Computed values

formula & symmetry & system & functional & result \\
\hline
α-Al2O3 & R-3c & interstitial Co, charge +2, spin 3/2, about Ci symmetry & r²SCAN on HSE06 geometries & summed spin population Σρ(Al) -0.01 electrons; summed spin population Σρ(Co) 2.54 electrons; summed spin population Σρ(O) 0.47 electrons \\
w-aluminium nitride & - & Va_Al-Y_Al pair, charge state 0, total spin 3/2, point group approx. Cs & r²SCAN on HSE06 geometries & summed spin population Σρ(Al) 0.01 electrons; summed spin population Σρ(N) 2.99 electrons; summed spin population Σρ(Y) 0.00 electrons \\